Calculated properties

Task: estimate the r²SCAN result for La3Rh2B2N3 in I4/mmm.
Answer: bulk modulus 163 GPa

Q: What does r²SCAN give for triclinic Sc15IrW16N48 (scandium iridium tungsten nitride) in No. 1?
A: The bulk modulus is 197 GPa.

Q: What does r²SCAN give for rhombohedral MgAl10O16 (magnesium aluminum oxide) in No. 160?
A: The bulk modulus is 208 GPa.

Task: estimate the r²SCAN result for Ba2Pt10H in Cmm2.
Answer: bulk modulus 159 GPa

Q: What does r2SCAN+rVV10 give for monoclinic Sr2Pd2In intermetallic in No. 15?
A: The bulk modulus is 58 GPa.

Task: estimate the r²SCAN result for trigonal Ti3MoIr2 intermetallic in No. 164.
Answer: bulk modulus 233 GPa

Task: estimate the r²SCAN result for Sc6TeSe5 in P-6m2.
Answer: bulk modulus 84 GPa

Q: What does r2SCAN+rVV10 give for monoclinic Zr3AsTe3 in No. 8?
A: The bulk modulus is 71 GPa.

Q: What does r²SCAN give for hexagonal ScMgAu2Si2 (scandium magnesium gold silicide) in No. 187?
A: The bulk modulus is 112 GPa.

Task: estimate the r2SCAN+rVV10 result for tetragonal Mg2Au3 intermetallic in No. 139.
Answer: bulk modulus 108 GPa

Task: estimate the r2SCAN+rVV10 result for Na2SiO3 in Cmc21.
Answer: bulk modulus 71 GPa

Task: estimate the r²SCAN result for Sc4RhIn3 in Im-3m.
Answer: bulk modulus 89 GPa

Task: estimate the r2SCAN+rVV10 result for rhombohedral Y4CuTe3 (yttrium copper telluride) in No. 166.
Answer: bulk modulus 65 GPa

Task: estimate the PBEsol result for orthorhombic TiW2Re intermetallic in No. 71.
Answer: bulk modulus 282 GPa

Q: What does r²SCAN give for orthorhombic LiBa3Ru2O9 (lithium barium ruthenium oxide) in No. 63?
A: The bulk modulus is 92 GPa.

Q: What does r²SCAN give for trigonal PbAs2O6 in No. 162?
A: The bulk modulus is 130 GPa.